Computed values

When the removal of one surface atom as H2O(g) on rearranged form of amorphous InGaZnO4 with OH, after adsorbing 5.2 HCl per nm² (1.16 nm² cell) is calculated with HSE06//r2SCAN+rVV10 (remark: not checked against measurements; a rebuilt layer, which a real surface needn't reach; an upper bound; one patch of a glass that a learned potential made), the ΔE$_{rem}$ (minimum over sites found, any ligands supplied by the surface) is 0.76 eV.
When F on C's site next to vanadium (V, which isn't a vacancy) on Si's site in 4H-SiC (P63mc) (4H polytype, charge 0, spin 1, on the hexagonal site of Si and the quasi-cubic site of C, about Cs symmetry, nucleus: Si with 4 C at 1.85 to 1.91 Å, 3.09 Å from the atom with the most spin, mean of 2 alike) is calculated with DD-PBE0 on HSE06 geometries (remark: the isotropic part lacks core polarization), the ²⁹Si a$_{iso}$ is -18.8 MHz and the axial spin-dipolar term b of the ²⁹Si A-tensor (A∥ = a$_{iso}$ + 2b) is -0.98 MHz.
We ran harmonic transition-state theory on RPBE//rev-vdW-DF2 on the reaction CH3* → CH2* + H* on Si-terminated MnP-type RhSi(011) (axes b < a < c) precovered with 8.8 CH3 per nm² (surface cell area 1.58 nm²) (remark: the layer rearranges into a lower form than its reference; the layer has a lower arrangement that the search missed; counts from the reactant's rearranged layer; the search may have missed a lower arrangement of the layer) and found that its base-10 logarithm of the forward reaction rate constant in s⁻¹ at 200 °C is 6.0, its base-10 logarithm of the forward reaction rate constant in s⁻¹ at 300 °C is 7.2 and its base-10 logarithm of the forward reaction rate constant in s⁻¹ at 400 °C is 8.1.
We ran RPBE//rev-vdW-DF2 on N$_2$H$_4$(ad) on an Ir(211) slab preloaded with 1.6 acac ligands per nm² (1.82 nm² cell, acac: acetylacetonate) (remark: the same calculation in rev-vdW-DF2 missed its lab check on clean surfaces; the layer rearranges into a higher form than its reference, and a lower one may exist; the layer has a lower arrangement that the search missed; the search may have missed a lower arrangement of the layer) and found that its ΔE$_{ads}$ (negative for stable adsorption) is -1.48 eV.
We ran PBEsol on r2SCAN geometries on amorphous Ni$_{55}$W$_{45}$ with one Ni atom replaced by Ga (unweighted average over sites) (remark: not checked against measurements; a learned potential made the glass; some hops end in hardly any well; only 2 sites gave a value; sites were chosen for an easy hop of the host's atom) and found that its vacancy-mediated migration barrier into an adjacent Ni vacancy is 0.88 eV.
When a (111) superlattice of rock-salt MgO and ZnO (3 and 1 cation planes in turn, stress-free, space group R-3m) is calculated with r2SCAN+rVV10 (remark: not checked against measurements), the O-projected weight of the valence band edge is 0.80, the Zn-projected weight of the valence band edge is 0.19, the O-projected weight of the conduction band edge is 0.49, the Zn-projected weight of the conduction band edge is 0.32 and the Mg-projected weight of the conduction band edge is 0.19.
When a shorted capacitor of wurtzite AlN (0001) between Ru(0001) electrodes (8 cation planes thick, hcp Ru strained to fit the film, abrupt single-domain model, with 1/3 H added for each outermost cation at its top interface, polarized away from the top interface, at the interface that the polarization points away from) is calculated with r2SCAN+rVV10 (remark: not checked against measurements), the interplanar distance from the film's interfacial cation layer to the nearest electrode plane is 2.67 Å, the buckling of the first electrode layer is 0.06 Å, the total Bader charge in the interface-side half of the electrode slab is 3.52 e/nm², the average Bader charge of the film's outermost H atoms is -0.18 e, the average Bader charge of the film's outermost N atoms is -2.07 e and the height of the film's outermost H atom relative to its last cation plane is 2.02 Å.
We ran PBEsol ΔSCF on HSE06 geometries on a Ga atom (bonded to 3 N at 1.98 to 2.10 Å and 1 Ga at 2.67 Å; 1.8 Å from the defect's centre; 1.7 Å into the Al0.25Ga0.75N from the interface at the Ga face (0001) of GaN) at an N vacancy (charge -1; 1.0 Å into the Al0.25Ga0.75N from the interface at the Ga face (0001) of GaN) in a stack of pseudomorphic Al$_{0.25}$Ga$_{0.75}$N/GaN(0001) (remark: atoms' shifts narrowly missed their lab check; one small model of the interface; the alloy is an ordered stand-in) and found that its Ga 2p core-level shift relative to the same atom in the defect-free structure is -0.79 eV, its Ga 2p initial-state shift referenced to the same atom without the defect is -0.28 eV and its ΔE$_B$^final(Ga 2p), screening term only, vs. the same atom without the defect is -0.51 eV.
We ran DFT-r2SCAN on a Zn atom (bonded to 4 O; 2.89 Å from the defect) at interstitial H (charge +1; as a hydroxyl; nearest metals Zn at 2.5 Å, In at 2.6 Å, Zn at 2.7 Å, Ga at 2.9 Å and Zn at 2.9 Å) in non-crystalline In–Ga–Zn oxide with [In]:[Ga]:[Zn] = 2:1:1 (remark: such values missed their lab check; a learned potential made the glass; includes a lasting rearrangement of the glass) and found that its ⁶⁷Zn quadrupolar coupling constant C_Q is 23.7 MHz and its asymmetry parameter of the nuclear quadrupole interaction is 0.39.
When Ta_W in free-standing monolayer 2H-WS$_2$ under 2% biaxial compressive strain is calculated with rev-vdW-DF2 (remark: depends on the cell's size; a carrier spreads over the cell; such values missed their lab check), the acceptor level (-/0) above E$_v$ is 0.49 eV, the acceptor level (-/0) below E$_c$ is 1.38 eV and the (0/-1) charge transition level relative to the vacuum level is -5.35 eV.
When CH$_3$* on Ru(0001) bearing 1.9 pre-adsorbed 1,3-cyclohexadiene (chd) molecules per nm² (1.59 nm² cell, chd: 1,3-cyclohexadiene) is calculated with optB88-vdW//rev-vdW-DF2 (remark: the same calculation in rev-vdW-DF2 missed its lab check on clean surfaces; the clean surface's cell may differ in width), the adsorption energy relative to that on the clean surface (positive = destabilized) is 0.16 eV.
When the aqueous oxidation of the In-P bond of In(OH)2(H2O)-PH2 (a cluster model of InP) by H2O2 with H3O⁺ (3 further explicit waters, etchant at 1 mol/L, its parts already together, multistep oxidation) is calculated with LC-ωPBE-D3(BJ)/SMD//B3LYP-D4 (remark: this method missed its lab check; includes the metal's uptake of water; the metal may hold too few waters), the ΔG(separated reactants → reactant complex) at 25 °C is -56.4 kJ/mol and the Gibbs energy of the third transition state relative to the separated reactants (In-O forms and In-P breaks, 25 °C) is -341.6 kJ/mol.
When a scandium-for-aluminum substitution in sapphire (Al$_2$O$_3$) (charge -1, spin 1/2, about C1 symmetry, nucleus: Al with 6 O at 1.84 to 2.00 Å, 2.84 Å from the atom with the most spin, mean of 2 alike) is calculated with DFT-HSE06, the ²⁷Al C$_Q$ is 2.38 MHz, the nuclear quadrupole coupling asymmetry η is 0.63, the local spin population from Voronoi analysis is 0.003 electrons, the integrated s spin density inside the atomic PAW sphere is 0.001 electrons and the atomic d spin population ρ$_d$ (PAW sphere) is 0.001 electrons.
When a phosphorus-for-selenium substitution in MgZnSe$_2$ (P$\bar{4}$m2, #115) (alloy with ordered site occupancies) is calculated with r2SCAN+rVV10 with HSE06 band edges (remark: the host's gap may be too narrow; this method missed its lab check), the acceptor level (-/0) above E$_v$ is 1.06 eV and the acceptor level (-/0) below E$_c$ is 1.88 eV.
When anatase TiO$_2$:In,F (1 In replacing Ti, 1 F replacing O, 16-formula-unit cell) (lowest-energy config. found, stress = 0, s.g. Pmm2, ideal-anatase axes a ≤ b) is calculated with DFT-PBEsol (remark: the same calculation in PBEsol on the r2SCAN+rVV10 structure missed its lab check), the high-frequency dielectric constant along a is 6.31, the bb component of the electronic dielectric tensor is 6.58 and the ε$_∞$ along c is 6.00.
When an ordered monolayer of the carboxylic acid C12H24O3 (R-COOH → RCOO* + ½ H2, R = 11-hydroxyundecyl) on bare Al(111) (4.15 molecules per nm², 2 per cell) is calculated with r2SCAN+rVV10 on rev-vdW-DF2 geometries (remark: this kind of calculation missed its lab check; such changes were mostly too negative; a thicker slab binds a little more weakly), the ΔWF upon coating is -2.42 eV.